Computed values

According to DD-r2SCANH with spin-orbit coupling, Ag16TiSi7S24 (#1) has a theoretical electronic band gap of 2.64 eV.
At the DFT-r2SCAN level, a (10-12)-oriented surface of barium magnesium tantalate (Ba3MgTa2O9) (#164) shows an ionization potential (IP) of 5.69 eV.
At the DFT-PBEsol level, the (101) surface of La3CuSn2 (Pnma) shows a vacuum work function of 2.57 eV.
At the DFT (LDA) level, HoMgGe (P-62m) shows a μ_s (repulsion due to spin fluctuations) of 0.47.
According to DFT-r2SCAN, the (1 1 -1) LuMnSn2 surface (#11) (remark: on (11−1), next to Lu and Mn) has an E_ads(dissociated H2O, adjacent fragments, r2SCAN) of -2.46 eV.
At the DD-RSH-CAM level, sodium silicide (NaSi) (#15) shows a theoretical electronic band gap of 1.84 eV.
At the r2SCAN+U level, Mn2CrSbO6 (P21/c) shows a ρ of 5.92 g/cm3 and a decomposition energy ΔE_d (compound minus competing phases) of 31 meV per atom.
According to DFT-r2SCAN, LaNi3Ge2 (#74) has a G of 53 GPa and a Young's modulus (Y) of 139 GPa.
According to DFT-r2SCAN, Zr6C5 (C2/m) has a compression modulus of 192 GPa.
According to r2SCAN+rVV10, Zr3SnC (#63) has an elongation of the Wulff shape of 1.01, a particle flatness (Wulff model) of 1.152, a fraction of the Wulff shape covered by the predominant {hkl} family of 31 %, an area-averaged γ of the equilibrium crystal shape (ECS) of 2.01 J/m^2, a nanoparticle formation energy (size 5 nm) of -0.516 eV/atom and an equilibrium morphology sphericity of 0.93.
According to r2SCAN+rVV10, CeHoSi (#139) (remark: 4f moments left out; the magnetic order is undecided) has a largest local moment of 0.46 μB, a magnetisation μ_0M of 0.12 T, a modulus of the electron spin polarization P(E_F) of 33 % and a magnetic energy difference ΔE = E_other − E_FM (lowest-energy other order) of 0.0 meV per magnetic atom.
At the DFT-r2SCAN level, PdSi15C16 (#8) shows a volume per atom of 10.6 Å³/atom.
According to DFT-r2SCAN, TlBa16Al31O64 (P1) has a ρ of 4.21 g/cm3, a decomposition energy ΔE_d (compound minus competing phases) of 9 meV per atom and a cohesive energy of the solid of 6.19 eV/atom.
According to DFT-HSE06, ordered Sc0.5Ga0.5N (#156) has a theoretical smallest valence-to-conduction band separation at the same k-point of 3.71 eV and a theoretical band-gap energy (incl. SOC) of 3.70 eV.
According to RPBE, the (0001) MgTi3Co4 surface (#166) has a RPBE adsorption energy of N of -1.66 eV.
At the DFT-r2SCAN level, Ho2NiIn (#63) shows a ρ of 9.05 g/cm3, a decomposition energy ΔE_d (compound minus competing phases) of 45 meV per atom and a density of states at the Fermi level of 0.55 per eV per atom.